Calculated properties

Task: estimate the r2SCAN+rVV10 result for the HF/α-Al2O3(1-102) adsorption system (6.6 molecules nm⁻², initially clean surface) (A = 1.22 nm² per surface cell) (remark: from a provisional projection).
Answer: mean ICOHP of the intact back bonds to O before the modification (surface Al bonded to 1 F of the added atoms) -5.00 eV and mean ICOHP of the intact back bonds to O after the modification (surface Al bonded to 1 F of the added atoms) -4.18 eV

Task: estimate the r2SCAN+rVV10 result for initially clean rutile SnO2(110) with 7.0 O atoms per nm² each replaced by 2 Br atoms (A = 1.29 nm² per surface cell) (remark: a rebuilt layer, which a real surface needn't reach; from a provisional projection; sensitive to the slab's thickness).
Answer: mean ICOHP of the intact back bonds to O before the modification (surface Sn bonded to 1 Br of the added atoms) -4.67 eV and mean ICOHP of the intact back bonds to O after the modification (surface Sn bonded to 1 Br of the added atoms) -5.07 eV